DFT results

Task: estimate the HSE06 on r²SCAN geometries result for an O atom (bonded to 1 Ga and 2 Zn; 3.01 Å from the defect) at an O vacancy holding one H (charge -1; as H on metal; the missing O was bonded to 2 Ga and 1 Zn; nearest metals Ga at 1.8 Å, Ga at 1.9 Å, Zn at 2.4 Å, Zn at 3.1 Å and Zn at 3.3 Å) in low-density amorphous InGaZnO$_{4}$ (5.24 g/cm³) (remark: such values missed their lab check; a learned potential made the glass; metals trap two of the electrons, and in HSE06 such forms are almost never as stable as charge +1).
Answer: ¹⁷O QCC (C_Q) 2.74 MHz